First-principles data

r2SCAN+rVV10 run on SiHCl₃ adsorbed on the α-cristobalite SiO₂ (101) surface with 2.4 OSiMe3 nm⁻² and 2.4 OH nm⁻², non-dissociative adsorption, θ = 0.61 nm⁻² (remark: not checked against measurements; one of several forms of this termination) finished: ΔE_ads (negative means binding) = -0.38 eV
HSE06-D3//r2SCAN+rVV10 run on H₂S on clean monoclinic HfO₂(001), non-dissociative adsorption, θ = 0.95 nm⁻² (remark: not checked against measurements; the surface is metastable, as it has a lower form; at best metastable, as a reacted form is lower in r2SCAN+rVV10) finished: ΔE_ads (negative means binding) = -1.10 eV
RPBE-D3//r2SCAN+rVV10 run on Si₂Cl₆ adsorbed on H-terminated Si(111), with one H on each top Si atom, non-dissociative adsorption, θ = 0.87 nm⁻² (remark: not checked against measurements) finished: ΔE_ads (negative means binding) = -0.35 eV
r2SCAN+rVV10 run on benzaldehyde adsorbed on amorphous Al2O3 with 7.2 OH per nm², coverage 0.90 per nm², intact (remark: not checked against measurements; one small patch, and a learned potential made the glass; the surface is metastable, as it has a lower form) finished: ΔE_ads (negative means binding) = -1.21 eV
RPBE-D3//r2SCAN+rVV10 run on MoO₂Cl₂ on F-terminated monoclinic ZrO₂(-111), 18.0 F per nm², non-dissociative adsorption, θ = 0.75 nm⁻² (remark: not checked against measurements; the surface is metastable, as it has a lower form; a bond of the surface opens) finished: ΔE_ads (negative means binding) = -0.69 eV
RPA@PBEsol//r2SCAN+rVV10 run on EtSH adsorbed on β-Si3N4(0001) with 6.0 OH and 6.0 NH per nm², non-dissociative adsorption, θ = 0.67 nm⁻² (remark: not checked against measurements; the surface is metastable, as it has a lower form) finished: ΔE_ads (negative means binding) = -0.37 eV
r2SCAN+rVV10//rev-vdW-DF2 run on Ta(CH₃O)₅ adspecies on the Al termination of Al₃Ta(110) (remark: the same calculation in rev-vdW-DF2 missed its lab check; some starts fell apart, so it may be short-lived) finished: binding energy to the surface (negative if bound) = -3.80 eV, formation energy referenced to solid Ta and gas-phase CH₄, H₂O and H₂ = -1.39 eV
r2SCAN+rVV10 run on atomic O adsorbed on a free sheet of graphene, adsorbate density 0.77 nm^-2 (remark: not checked against measurements) finished: ΔE_ads (negative means binding) = -1.77 eV, E_ads (vs. ½ O₂) = 1.06 eV